r²SCAN predicts that LiSiC2 (space group P-4n2) has a density of 1.61 g/cm³ and a cohesive energy of 4.96 eV/atom.
PBEsol, on the structure from r²SCAN+U, of the electrons alone, at long wavelengths gives SrFeP2O7 (space group P21/c) a refractive index in PBEsol of 1.827.
r²SCAN predicts that Ag6ZnSi (space group P-6m2) has a mean linear thermal expansion at 300 K in the full quasi-harmonic approximation by r2SCAN of 34.5 10⁻⁶/K, a share of the positive part of the expansion at 300 K that modes with a negative Grüneisen parameter cancel, by r2SCAN of 0.00 % and a mismatch between 21 × 10⁻⁶/K and the mean linear thermal expansion at 300 K by r2SCAN of 4.4 10⁻⁶/K.
r²SCAN gives ScHf3B2BiS (space group P3m1) a shear modulus of 81 GPa and a Young's modulus of 199 GPa.
r²SCAN with independent particles and G0W0's gap, where absorption reaches 1 per μm predicts that tetragonal ZrOS (gap: G0W0, wavelength: 193, thickness: 500) (remark: 0.77 eV above the gap) has a photon energy at which absorption reaches 1 per μm of 2.57 eV.
r²SCAN gives MgAl5 (space group P63/mmc) a volume of 16.9 Å³ per atom.
r²SCAN predicts that a (112)-oriented surface of Ta2W3Si10 (space group I4/mmm) has a surface energy of 2.51 J/m².
rev-vdW-DF2 predicts that SbSe (space group R-3m) has a density of 5.90 g/cm³, an energy above competing phases of 5 meV/atom and a states at Fermi level of 0.04 per eV per atom.
r²SCAN+D4 predicts that GeSiTe3 (space group R-3) has a volume of 29.2 Å³ per atom.
HSE06 predicts that MgGa2Se2S2 (space group C2) has a calculated band gap of 3.31 eV.
r²SCAN+rVV10 gives Nd14Bi6O15 (space group P-4m2) a density of 7.76 g/cm³, an energy above competing phases of 25 meV/atom and a states at Fermi level of 0.11 per eV per atom.
r²SCAN gives ZnIn4P4Te (space group R3m) a bulk modulus of 43 GPa.
r²SCAN predicts that a (100)-oriented surface of CaGeN2 (space group P41212) has a surface energy of 1.05 J/m².
r²SCAN gives a (101)-oriented surface of Ca2SmTaO6 (space group P21) a surface energy of 1.28 J/m².
r²SCAN+U gives Cu2Pa4O11 (space group C2/c) a density of 7.51 g/cm³ and an energy above competing phases of 59 meV/atom.
HSE06+D3 gives IrSiTe3 (space group R-3) a magnetic moment of 0.00 μB per atom.
r²SCANh predicts that ZrTi3O8 (space group P2) has a volume of 10.7 Å³ per atom.
Boltzmann equation in r²SCAN+U gives SrCu2O4 (space group Fmmm) (temperature: 300) a mean lattice thermal conductivity at 300 K by the Boltzmann equation in r2SCAN+U of 13.82 W/(m K), a lattice thermal conductivity in r2SCAN+U at 300 K in the worst direction of 4.83 W/(m K), a ratio of the lattice thermal conductivity in r2SCAN+U at 300 K in the best direction to that in the worst of 6.4, a mean width of the phonons, as a share of their frequency, in r2SCAN+U at 300 K of 1.7 % and a share of the lattice thermal conductivity that is tunnelling between modes at 300 K by the Boltzmann equation in r2SCAN+U of 2.00 %.
r²SCAN predicts that the (101) surface of MnFeSi2 (space group P21) has a surface energy of 1.75 J/m².
r²SCAN+rVV10 gives a (10-13)-oriented surface of InPb2Bi (space group P-6m2) (remark: perhaps lowered by a distortion) a surface energy of 0.42 J/m².
r²SCAN predicts that a (331)-oriented surface of PtGe2 (space group Fm-3m) has a work function of 4.66 eV.
r²SCAN+rVV10 gives a (110)-oriented surface of tetragonal SiS2 (space group I-42d) a surface energy of 0.80 J/m².
Meep, on r²SCAN predicts that SrGe3Si4 (space group R-3m) has a wire-grid extinction ratio at 365 nm of 52.7 dB and a wire-grid transmittance at 365 nm of 55 %.
r²SCAN+U predicts that ZnNiP2O7 (space group P21/c) has a largest atomic moment of 1.74 μB, a magnetisation of 0.00 T and a lead of parallel spins over the best other order of -1 meV per magnetic atom.